DFT results

formula	system	method	remark	nuclear quadrupole coupling constant C_Q of ⁷¹Ga [MHz]
amorphous InGaZnO4 (cooled at 3 K/ps)	Ga atom (bonded to 5 O; 3.41 Å from the defect) at an O vacancy holding one H (charge -1; as H on metal; the missing O was bonded to 1 In, 1 Ga and 1 Zn; nearest metals In at 1.7 Å, Ga at 1.8 Å, Zn at 2.1 Å, Zn at 2.8 Å and Ga at 3.1 Å)	HSE06 on r2SCAN geometries	such values missed their lab check; a learned potential made the glass; metals trap two of the electrons, and in HSE06 such forms are almost never as stable as charge +1	-19.1